Computed values

| formula | case | method | remark | work function with the adsorbate [eV] |
|---|---|---|---|---|
| bare Ir(111) surface | intact adsorbed Co(CO)3(NO), adsorbate coverage of 0.98 per nm² | r²SCAN on r²SCAN+rVV10 geometries | at best metastable, as a reacted form is lower | 5.59 |
| bare Cu(100) surface | intact adsorbed HCOOH, adsorbate coverage of 0.99 per nm² | r²SCAN on r²SCAN+rVV10 geometries | - | 4.01 |
| bare Pt(111) surface | reacted trisilylamine (split into H3NSi3 (on Pt) and 6 × H (on Pt)), adsorbate coverage of 0.94 per nm² | r²SCAN on r²SCAN+rVV10 geometries | other products may be lower | 4.81 |
| bare Ag(111) surface | adsorbed product of the step H2 → H* + H* (H2 dissociates at a bond to H), adsorbate coverage of 0.87 per nm² | r²SCAN on r²SCAN+rVV10 geometries | the product may have lower forms | 4.51 |